First-principles data

GGA-PBEsol predicts that a neutral Zr-on-Te antisite (ZrTe) in Li2 O6 Te1 Zr1 [R3] (40-atom supercell) has a total spin magnetic moment of the cell of 1.999 μB and a maximum spin magnetic moment on a single atom of 0.284 μB.